PBEsol at r2SCAN's lattice gives N on O's site next to a vacancy of Ga in beta-Ga2O3 in C2/m (charge +3, at a 4-fold site of Ga and a 3-fold site of O, C1 but nearly Cs symmetry, local vibrational mode: the 3rd highest of 3, mostly of atoms other than the defect's N) (remark: its lab check passed, but had no case like this; the defect's name may not fit its relaxed structure) a harmonic frequency of 902 cm-1.

transition-state theory on optB88-vdW//r2SCAN+rVV10 gives the reaction O-[C4H12NSi]* + HfCl4 → O-HfCl3* + [C4H12NSi]Cl at a full inhibitor layer of bis(dimethylamino)dimethylsilane (bound by SiMe2(NMe2)2 + H* → SiC4H12N* + C2H7N; 1.7 per nm²) on a-HfO2 with an OH site density of 6.7 sites/nm² (1.19 nm² cell, gas at 10 Pa) (remark: not checked against measurements; an unconfirmed saddle; one patch of a glass that a learned potential made; with estimated vibrations) a log10 of the site-normalized net reaction rate in s⁻¹ at 150 °C, with competing channels neglected of -22.1, a log10 of the site-normalized net reaction rate in s⁻¹ at 250 °C, with competing channels neglected of -15.3 and a log10 of the site-normalized net reaction rate in s⁻¹ at 350 °C, with competing channels neglected of -10.8.

PBE0-D3(BJ)//ωB97X-D3(BJ) predicts that the gas-phase reaction RuO4 + Si(NH2)3 → RuO3 + Si(O)(NH2)3 (second reactant: a molecular model of a K centre, which is a threefold Si with an unpaired electron; surface modeled: silicon nitride) (remark: not checked against measurements; the pair has a much lower bound form, so the molecule may stay on the site instead) has a ΔHr(T = 298 K) of -123.2 kJ/mol.

HSE06 predicts that a Cl(C) center in C in No. 227 (charge -2, spin 1/2, about Cs symmetry) has a total net spin on carbon atoms of 0.80 electrons and a total net spin on chlorine atoms of 0.20 electrons.

BEEF-vdW on rev-vdW-DF2 geometries gives an ordered monolayer of the thiol C6H5F9S (R-SH → RS* + H*, R = 1H,1H,2H,2H-perfluorohexyl, H* on a surface anion) on clean α-Al2O3(0001) surface (remark: not checked against measurements; a small difference, which magnifies errors) a ΔE_rxn per additional molecule for a coverage change from 2.04 to 2.56 nm⁻² (exothermic if negative) of -1.2 eV and a ΔE_rxn per additional molecule for a coverage change from 2.56 to 3.41 nm⁻² (exothermic if negative) of -1.1 eV.

r2SCAN+rVV10 gives wurtzite AlN with Be on 4.17% of the cation sites and Zr on 4.17% of the cation sites (stress-free, one quasi-random Al44Be2Zr2N48 cell) (remark: not checked against measurements) an a lattice parameter of 3.118 Å and a lattice parameter c of 4.969 Å.

LAK on r2SCAN geometries gives an O atom (bonded to 1 In and 2 Ga; 3.78 Å from the defect) at interstitial H (charge -1; as H on metal; nearest metals In at 2.0 Å, Ga at 2.1 Å, In at 2.2 Å, Ga at 2.6 Å and Ga at 3.0 Å) in amorphous In-Ga-Zn-O (In:Ga:Zn = 2:2:1) (remark: such values missed their lab check; a learned potential made the glass; usually not the lowest form at this charge) an oxygen-17 quadrupolar coupling C_Q of 4.23 MHz.

ωB97M-V/SMD//B3LYP-D4 with no outer waters gives [Ta(C6H5O)(OH)4(H2O)] in aqueous solution (octahedral, singlet, ligand bound by 1 phenolic O; ligand, in any protonation state: phenolate) a Wiberg bond order from Ta to the ligand's phenolic O of 0.71, a min. Ta–O(hydroxo) Wiberg bond order (WBO) of 0.83, a largest Wiberg index between tantalum and any coordinated OH⁻ of 0.93 and a Wiberg bond index between tantalum and the aqua ligand of 0.27.

RPA@r2SCAN on r2SCAN+rVV10 geometries gives planar layered-hexagonal ZnO, constrained flat (clamped to the wurtzite phase's (0001) plane at -2% biaxial strain) (remark: not checked against measurements) a total energy relative to the wurtzite-structure film of 415.8 meV per formula unit.

ωB97X-D3(BJ) predicts that gaseous PtI2⁺ (doublet, cation of: platinum diiodide) (remark: the ion may have a lower form) has a shortest Pt–I bond length (central atom to ligand) of 2.386 Å, a max. central atom-ligand distance d(Pt-I) of 2.431 Å and an I-Pt-I bond angle of 91 °.

transition-state theory on ωB97M-V//r2SCAN+rVV10 with a CCSD(T) cluster correction gives the reaction O-H* + Si2Cl6 → O-Si(SiCl3)Cl2* + HCl (first ligand exchange; SiCl3 = trichlorosilyl) on amorphous SiO2 with 4.1 OH per nm² (1.45 nm² cell) (remark: r2SCAN+rVV10 missed its lab check on barriers; one patch of a glass that a learned potential made) a base-10 logarithm of the rate constant (s⁻¹) at 300 °C, with the adsorbed state as the initial state of 3.3 and a base-10 logarithm of the rate constant (s⁻¹) at 400 °C, with the adsorbed state as the initial state of 4.5.

HSE06 on r2SCAN geometries gives an O atom (bonded to 2 In, 1 Ga and 1 Zn; 2.90 Å from the defect) at interstitial H (charge +1; as a hydroxyl; nearest metals Zn at 2.3 Å, Zn at 2.3 Å, Zn at 2.6 Å, Zn at 2.6 Å and In at 2.8 Å) in amorphous-phase InGaZnO4 (remark: such values missed their lab check; a learned potential made the glass) an oxygen-17 quadrupolar coupling C_Q of -2.19 MHz.

RPBE on r2SCAN+rVV10 geometries predicts that a short-circuited Ir(001)/BaTiO3(001)/Ir(001) capacitor with a tetragonal P4mm film (16 cation planes thick, ending in TiO2 below and BaO above, fcc Ir strained to fit the film, abrupt single-domain model) (remark: not checked against measurements) has an excess energy of the P↑ state over the P↓ state of -1.23 J m-2.

HSE06 on r2SCAN geometries gives an O atom (bonded to 1 In and 3 Zn; 2.72 Å from the defect) at an O vacancy holding two H (charge 0; as two H on metals; the missing O was bonded to 1 In and 3 Zn; nearest metals Zn at 1.9 Å, Zn at 1.9 Å, In at 2.1 Å, Zn at 2.2 Å and In at 3.6 Å) in amorphous In-Ga-Zn-O (In:Ga:Zn = 5:1:6) (remark: such values missed their lab check; a learned potential made the glass) an oxygen-17 quadrupolar coupling C_Q of -3.58 MHz.

DD-RSH-CAM predicts that a Mg(i) center in hafnon (HfO4Si) (remark: a lower state may be missing; the carriers may be the host's own; a further charge may be stable; this method missed its lab check) has a q_max (stable charge states) of 2 e and a lowest stable charge state of 0.00 e.

r²SCAN predicts that a Zn atom (bonded to 5 O; 2.58 Å from the defect) at an O vacancy holding two H (charge +2; as one H on metal and a hydroxyl; the missing O was bonded to 3 In and 1 Ga; nearest metals Ga at 1.8 Å, In at 2.3 Å, In at 2.5 Å, In at 2.5 Å and Ga at 3.6 Å) in amorphous In-Ga-Zn oxide (In:Ga:Zn = 2:1:2) (remark: not checked against measurements; a learned potential made the glass; without the cell's charged background, about 0.2 eV higher per unit of positive charge; with the core hole its sign may differ) has a Zn 1s binding energy shift in the initial-state approximation, relative to the Zn mean in the pristine film of 0.17 eV and a Zn 1s BE shift (initial state only, same atom, defective minus pristine) of 0.32 eV.

r²SCAN predicts that a Zn atom (bonded to 3 O and 1 H; to 4 O without the defect; 1.75 Å from the defect) at interstitial H (charge -1; as H on metal; nearest metals Zn at 1.7 Å, Zn at 1.8 Å, In at 2.4 Å, In at 3.2 Å and Ga at 3.2 Å) in amorphous In-Ga-Zn-O (In:Ga:Zn = 4:2:3) (remark: not checked against measurements; a learned potential made the glass; usually not the lowest form at this charge; includes a lasting rearrangement of the glass; without the cell's charged background, about 0.2 eV higher per unit of positive charge; with the core hole its sign may differ) has a Zn 1s binding energy shift in the initial-state approximation, relative to the Zn mean in the pristine film of 0.76 eV and a Zn 1s BE shift (initial state only, same atom, defective minus pristine) of 0.46 eV.

r2SCAN+rVV10//rev-vdW-DF2 gives Br3Mo in No. 193 (remark: not checked against measurements; has imaginary modes; open d shells are described poorly without a U) a formation energy (from solid Mo and Br₂ gas) of -1.0 eV/atom.

r2SCAN on r2SCAN+rVV10 geometries gives intact adsorbed MeOH on Ir(111) surface with a 1/4 ML (2×2) oxygen overlayer in fcc hollow sites (coverage 0.98 per nm²) a Φ_(surface+adsorbate) of 4.86 eV.

LAK on r2SCAN geometries predicts that an O vacancy (charge +1; the missing O was bonded to 1 In, 2 Ga and 1 Zn; nearest metals Ga at 1.7 Å, Zn at 2.2 Å, In at 2.6 Å, Ga at 2.8 Å and Ga at 3.1 Å) in amorphous In-Ga-Zn oxide (In:Ga:Zn = 1:3:6) (remark: not checked against measurements; a learned potential made the glass; this form is never the stable one in HSE06) has a standard deviation of the full EPR spectrum due to In, Ga and H hyperfine splittings of 95.5 mT, an RMS field spread σB of the whole In, Ga and H EPR hyperfine pattern about its center of gravity (largest single-nucleus contribution excluded) of 6.6 mT and a normalized participation ratio of the spin density (~150-atom cell) of 0.043.

RPBE + dilute-defect thermodynamics with r2SCAN vibrations predicts that Si vacancy in NiSi2 in Fm-3m (remark: the same calculation in r2SCAN missed its lab check on diffusion in compounds; which defect holds an off-stoichiometry is unsure) has a log10 of the equilibrium defect site fraction (per lattice site) at 400 °C, on-stoichiometry of -5.3, a log10 of the equilibrium defect concentration per lattice site at 400 °C with 0.2 at.% excess Ni of -4.3 and a log10 of the equilibrium defect concentration per lattice site at 400 °C with 0.2 at.% excess Si of -6.6.

ωB97M-V/SMD//B3LYP-D4 gives the intermediate in the aqueous cleavage of the Si-Cl bond of Si(SiH3)3-Cl (a cluster model of silicon after a halogen's etch) by water (helped by H3PO4) (3 further explicit waters, etchant at 1 mol/L, associative path; at this point: adduct) a Wiberg bond order between the central Si and the leaving Cl of 0.35, a partial charge on the central Si from IAO population analysis of 0.33 e, a charge of the departing Cl atom in the intrinsic atomic orbital basis of -0.64 e and a Si-O Wiberg bond order (new bond) of 0.40.

r2SCAN+rVV10 predicts that N,N'-diisopropylacetamidine adsorbed on bare Cu(111) (coverage 0.67 per nm², intact) (remark: this method missed its lab check) has an adsorption energy (negative if bound) of -1.14 eV.

ωB97M-V//ωB97X-D3(BJ) predicts that the gas-phase dissociation pyrimidine → C4H3N2 (SMILES [c]1cncnc1) + H (remark: not checked against measurements) has a bond strength (BDE, 0 K) of 4.93 eV.

rev-vdW-DF2 on r2SCAN+rVV10 geometries gives single Au atom on freestanding monolayer 1H-WS2 with one W and three adjacent S atoms removed from the upper face (remark: the same calculation in r2SCAN+rVV10 missed its lab check) an Eb at the lowest-energy site, relative to the free atom (positive = bound) of 3.08 eV, an ETS (through-sheet penetration, free atom = 0) of -2.52 eV, an energy relative to an adatom on the pristine sheet at its deepest site of -2.26 eV and a relative energy of the pass-through transition state (zero: adatom on pristine sheet) of -1.70 eV.

ωB97X-D3(BJ) predicts that gaseous AuS (name: gold monosulfide) has a zero point energy (ZPE) of 0.024 eV and a harmonic frequency of 390 cm-1.

r2SCAN+rVV10 gives the SiBr4 adsorption complex on Si0.5Ge0.5(100)-(2x1) at an hydrogen coverage of one atom per dimer atom (coverage 0.82 per nm², intact) (remark: not checked against measurements; one random arrangement of the alloy) an adsorption energy (negative if bound) of -0.38 eV.

LAK + Boltzmann transport with a constant mean free path gives MoSn2 in No. 180 (r2SCAN structure) (remark: not checked against measurements) a relative resistivity change in a transverse magnetic field (orbital effect, averaged over three axes, B times mean free path of 100 T nm) of 2.4 %, a relative resistivity change in a transverse magnetic field (orbital effect, averaged over three axes, B times mean free path of 1000 T nm) of 75 %, an orbital Δρ/ρ (B ∥ I, three-axis average, Bℓ = 100 T nm) of 0.98 % and an orbital Δρ/ρ (B ∥ I, three-axis average, Bℓ = 1000 T nm) of 20 %.

HSE06 on r2SCAN geometries gives a Zn atom (bonded to 4 O; 2.80 Å from the defect) at an O vacancy holding two H (charge +2; as one H on metal and a hydroxyl; the missing O was bonded to 2 Ga and 1 Zn; nearest metals Ga at 1.4 Å, Zn at 1.9 Å, Ga at 2.3 Å, Zn at 3.6 Å and Zn at 3.6 Å) in amorphous Ga-Zn oxide (Ga:Zn = 1:5) (remark: such values missed their lab check; a learned potential made the glass; includes a lasting rearrangement of the glass) a ⁶⁷Zn NMR quadrupolar coupling parameter C_Q of -17.0 MHz.

PW6B95-D3(BJ)//ωB97X-D3(BJ) gives the reaction Nb(CH3)3Cl2(g) + Si2H6(g) → Nb(SiH3)(CH3)3Cl(g) + SiH3Cl(g) (remark: not checked against measurements) an activation enthalpy ΔH‡ at 298 K for the singlet pathway from isolated reactants of 144.8 kJ/mol.

B3LYP-D4/C-PCM predicts that the second intermediate in the aqueous cleavage of the Si-N bond of Si(NH2)3-NH2 (a cluster model of silicon nitride) by two HF (3 further explicit waters, etchant at 1 mol/L, its parts already together, associative path; at this point: adduct) has a Si–N(leaving group) distance of 1.976 Å, a Si–F bond distance (new bond) of 1.701 Å and an angle between the newly bound group and the leaving group at the reaction center of 175 °.

scalar-relativistic ωB97M-V predicts that the isolated neutral Zr–Nb diatomic system (lowest electronic state found, spin-unrestricted) (remark: unlike r2SCAN's) has a difference between the numbers of majority- and minority-spin electrons at 0.35 Å of 3 and a difference between the numbers of majority- and minority-spin electrons at 1.8 Å of 3.